HSE06-D3(BJ)//r²SCAN+rVV10 predicts that the reaction Sr* + 2 F* + 2 Hacnac(g) → Sr vacancy + Sr(acnac)2(g) + 2 HF(g) (acnac = 4-iminopent-2-en-2-olate) at a top Sr atom (originally bonded to 7 F) on SrF₂(111) (1.29 nm² slab cell) (remark: r2SCAN+rVV10 missed its lab check on which materials etch) has an overall reaction energy, normalised to the number of atoms removed of 6.49 eV.

r²SCAN+rVV10 predicts that the reaction Zr* + 4 F* + 3 Ga(NMe2)3(g) → Zr vacancy + ZrF(NMe2)3(g) + 3 GaF(NMe2)2(g) at a top Zr atom (originally bonded to 6 F) on ZrF₄ in the amorphous phase (1.39 nm² slab cell) (remark: this method missed its lab check on which materials etch; one site of one small amorphous model) has an overall reaction energy, normalised to the number of atoms removed of 4.31 eV.

HSE06-D3(BJ)//r²SCAN+rVV10 gives the reaction Al* + 3 F* + 2 CF3COOH(g) → Al vacancy + AlF(CF3COO)2(g) + 2 HF(g) at a top Al atom (originally bonded to 3 O and 3 F) on fluorinated α-Al₂O₃ (0001) surface with an F coverage of 15.3 nm⁻² (1.37 nm² slab cell) (remark: r2SCAN+rVV10 missed its lab check on which materials etch) an overall reaction energy, normalised to the number of atoms removed of 4.53 eV.

r²SCAN+rVV10 predicts that the reaction Cu* + 2 Cl* + PEt3(g) → Cu vacancy + CuCl2(PEt3)(g) at a top Cu atom (originally bonded to 4 Cl) on CuCl₂(001) (1.67 nm² slab cell) (remark: not checked against measurements; a lower magnetic state may exist) has an overall reaction energy, normalised to the number of atoms removed of 1.47 eV.